Pt3Ni4 (space group R3m, rhombohedral)
functional: OFR2
DOS near EF (about ±0.4 eV): 1.263 states/eV per atom
spin polarization near the Fermi level: -54.42 %
maximum local spin moment: 0.870 μ_B

NaCaClBr2 (space group Cmcm, orthorhombic), neutral antisite sodium on the calcium sublattice, 30-atom cell
functional: r2SCAN
M_tot per cell: 1 μ_B
maximum local spin moment: 0.136 μ_B

V2Rh3Pt (space group Cmmm)
functional: optPBE-vdW
V/N: 14 Å3/atom

Li2Ta3N5(100) surface (space group C2/m, monoclinic), 9.7 Å film
functional: r2SCAN
vacuum work function: 3.0 eV

HfZrTa2Si2 (space group I4mm), (100) surface, 9.5 Å film
functional: r2SCAN+SOC
DOS near EF (about ±0.2 eV): 0.792 states/eV per atom

ordered BaSn0.25Si0.75Ge (space group P1, triclinic)
functional: PBEsol
DOS near EF (about ±0.4 eV): 0.260 states/eV per atom
formation energy referenced to the P2/c phases of BaSiGe and BaSnGe: 10.67 meV atom⁻¹

Mn5Si (space group P-62m, hexagonal)
functional: r2SCAN
E_form: 0.2 eV per atom

MoCr2 (space group Fd-3m), W substituting for Cr, 1 in 16
functional: r2SCAN
DOS near EF (about ±0.4 eV): 1.196 states/eV per atom

IrAlF6(10-10) surface (space group R-3, rhombohedral), 7.1 Å film
functional: HISS
electron affinity (EA): 5.7 eV

PtCu6 (space group R-3m, rhombohedral)
functional: PET-MAD-S 1.6 (machine-learned potential)
lowest zone-center optical phonon frequency (negative if imaginary): 87.02 cm^-1

Sr3PdCu, (010) surface slab, about 8 Å thick (on the ordered crystal's own axes), with Na for the outermost Sr
functional: PBEsol
average distance from each atom to its closest neighbor: 2.764 Å
geometric thickness (center to center of the outermost atoms): 5.869 Å
substituent–host NN distance in the slab: 2.933 Å

FeF3 (space group I41/amd, tetragonal), ruthenium on the iron site, 1 in 8
functional: PBEsol
remark: doubtful: the moment doesn't fit the electron count, so bands are partly filled on this k-mesh
M_tot per cell: 3.261 μ_B
maximum local spin moment: 3.948 μ_B

GeBiTe3 (space group P-1, triclinic), aluminum on the germanium site, 1 in 6
functional: HSE06
substitution energy E_sub: -1.4 eV

MgSc2GeO6 (space group R3, rhombohedral), antimony on the germanium site, 25% Sb
functional: PBEsol
M_tot per cell: 1 μ_B
maximum local spin moment: 0.190 μ_B

chalcopyrite AgInTe2, lead on the indium site, 1 in 8
functional: r2SCAN
remark: doubtful
M_tot per cell: 0.500 μ_B
maximum local spin moment: 0.065 μ_B

Zn2SeTe (space group Pmm2), Sb substituting for Se (site 2 of 2), 1 in 6
functional: PET-OMat-S+D3(BJ) (machine-learned potential)
substitution energy E_sub: 2.0 eV